crystal & system & method & remark & width of a shear domain wall in the Frenkel–Kontorova model [nm] \\
\hline
a parallel bilayer of H-MoTe2 sliding from AbA BcB to AbA CaC stacking & at +1% biaxial strain, sites lettered from the bottom, anions in capitals & optB86b-vdW & the same calculation in r2SCAN+rVV10 missed its lab check; sensitive to the choice of valence shells & 3.13 \\